Simulation summary

r²SCAN gives a Sr atom occupying an Al lattice site in alpha-alumina a Bader charge of the Sr atom in charge state -1 of 1.51 e.
ωB97M-V//ωB97X-D3(BJ) gives the gas-phase dissociative electron attachment e⁻ + Ru(MeCp)2 → Ru(MeCp) + MeCp⁻ (remark: not checked against measurements) a thermochemical threshold at 0 K of 4.26 eV.
ωB97M-V//ωB97X-D3(BJ) gives the gas-phase dissociation TiCl2(OH)2⁺ → TiCl2(OH)⁺ + OH (remark: not checked against measurements) a dissociation energy at 0 K of 2.34 eV.
r2SCAN-D4//ωB97X-D3(BJ) gives the Al(CH₃)₃···SiH(OSiH₃)₃ reactant complex on the gas-phase pathway to AlH(CH₃)₂ + Si(CH₃)(OSiH₃)₃ (singlet; second reactant: a molecular model of a hydride; surface modeled: silica) (remark: not checked against measurements) a relative enthalpy at 298 K (vs. separated reactants) of -57.2 kJ/mol.
ωB97M-V//PBE0-D3(BJ) predicts that the gas-phase reaction ZnEt2(AsH3) → ZnEt2 + AsH3 (remark: not checked against measurements; a ligand is only loosely held) has a bond dissociation enthalpy at 298 K of 10.2 kJ/mol, a free energy change ΔG for the reaction at 298 K, 1 bar of -24 kJ/mol, a free energy change ΔG for the reaction at 500 K, 1 bar of -51 kJ/mol and a free energy change ΔG for the reaction at 700 K, 1 bar of -78 kJ/mol.
r2SCAN-D4//ωB97X-D3(BJ) predicts that the gas-phase dissociation Te(NMe2)2 → Te(NMe2) + NMe2 (remark: not checked against measurements) has a ΔE_diss(0 K) of 1.47 eV.
r2SCAN+rVV10 predicts that an α-In2Se3-type monolayer of Ga2S3 (at +2% biaxial strain, uniform polarization reversal at fixed lattice, starting with the fourfold metal below and sixfold above, s is the path length over all atoms) (remark: not checked against measurements) has an energy relative to the start at s = 2.14 Å of 52.6 meV per 5-atom cell.
r²SCAN predicts that wz-GaN:Mg,Si with 4.17% Mg and 4.17% Si as percentages of all cation sites (stress-free, one quasi-random Ga44Mg2Si2N48 cell, single domain) (remark: not checked against measurements) has an elastic modulus C11 of 357 GPa, an elastic modulus C12 of 131 GPa, an elastic modulus C13 of 95 GPa, an elastic modulus C33 of 392 GPa and an elastic modulus C44 of 97 GPa.
ωB97M-V/SMD//B3LYP-D4 predicts that the aqueous cleavage of the Si-Ge bond of Si(OSiH3)2(GeH3)-GeH3 (a cluster model of SiGe under its native oxide) by F⁻ (3 further explicit waters, etchant at 1 mol/L, associative path) (remark: this method missed its lab check; rough, as its top isn't a saddle; ωB97M-V's barriers for Ge and SiGe are far above those from measured etch rates) has an effective activation Gibbs energy at 25 °C (maximum rise above the lowest preceding minimum, reactants included) of 42.6 kJ/mol and a log10(k_Eyring/s⁻¹) per bond at 25 °C with 1 mol/L etchant of 5.3.
r2SCAN+rVV10 gives the etch step *AlCl2 + *Cl → AlCl3(g) (the Al is an adatom, and takes Cl from the terrace) on Al(111) with 5.4 Cl per nm² on its terrace (1.10 nm² cell) an aluminum-chlorine distance in the transition-state geometry, for the bond that forms of 2.85 Å, an Al-Cl separation at the saddle point (bond broken in the reaction) of 2.27 Å and a lower bound on the imaginary frequency of the first-order saddle point of 100 cm^-1.
PBE0-D3(BJ) predicts that gaseous cyclo[CH2CH2CH2CH2CH2CH2CH2CH2] has a shortest carbon-hydrogen distance of 1.090 Å, a d_max(C-H) of 1.10 Å, a shortest C-C interatomic distance of 1.520 Å and a longest carbon-carbon bond length of 1.53 Å.
DD-RSH-CAM gives interstitial As in α-tin monoxide (#129) (remark: an unsure finite-size correction; a lower state may be missing; the host's gap may be too wide; this method missed its lab check) a (-/0) thermodynamic transition level above the valence band edge of 0.15 eV and a (-/0) thermodynamic transition level below the conduction band edge of 0.35 eV.
PBEsol gives ZrO₂:(La,F) in the polar Pca2₁ phase, 3.12% cation-site La and 1.56% anion-site F (stress-free, one quasi-random Zr31LaO63F cell) a one third of the trace of the static dielectric tensor at fixed strain of 26.8, a low-frequency dielectric constant along [100], the long axis, at constant strain of 22.8, a κ along b (static, fixed strain) of 29.2 and a static dielectric constant parallel to the polarization axis c at constant strain of 28.2.
r²SCAN gives Si segregated at the Σ9 (221)[11̄0] symmetric tilt grain boundary in fcc Cu (substituting on the most open Cu site, one solute atom per 0.77 nm²) (remark: this method missed its lab check) a solute segregation energy, referenced to a substitutional site in bulk Cu (negative values favour segregation) of -0.03 eV.
r2SCAN+rVV10 predicts that NMe3 adsorbed on fluorinated monoclinic HfO2(-111), with 18.3 F per nm² (coverage 0.76 per nm², intact) (remark: the surface is metastable, as it has a lower form; a bond of the surface opens) has an adsorption-induced deformation energy of the surface of 1.35 eV, a deformation energy of the adsorbate of 0.13 eV, an interaction energy (E_int) of the distorted fragments, adsorbate and surface of -2.65 eV and a ΔE_c,nl on adsorption (nonlocal dispersion term) of -0.48 eV.
RPBE on rescaled r2SCAN geometries gives an unsupported (100) film with a thickness of 0.66 nm, made of Nb (niobium) (#229) (4 atomic layers, 300 K, current along [001]) (remark: not checked against measurements; functionals differ widely on its moments) a width-normalised Sharvin conductance G_Sh/W of 9.39 G₀/nm, an area-specific ballistic conductance G_bal/A of 1.09 ×10¹⁵ S/m², a ballistic conductance per unit area relative to bulk of 0.575, a relative conductivity σ/σ_bulk (constant-τ approximation, same τ for both) of 0.371 and a majority-spin ballistic conductance fraction G_maj/(G_maj + G_min) of 56 %.